Calculated properties

Task: estimate the HSE06 + one-dimensional multiphonon theory result for Al on Ga's site next to a vacancy of O in beta-Ga2O3 (C2/m) (on the Ga site with 6 O neighbours at a mean 2.00 Å and the O site with 3 Ga neighbours at a mean 1.87 Å, net spin 1 μB at charge +1 and 0 μB at charge 0, in a metastable form at charge +1) (remark: one charge is never the lowest (negative U); the pair isn't bound at some charges; near or past the s-wave limit, so it only shows fast capture; such values missed their lab check badly, and real capture can be far faster).
Answer: direct multiphonon capture cross-section at 450 K (electron capture at charge +1) 7.3e-14 cm²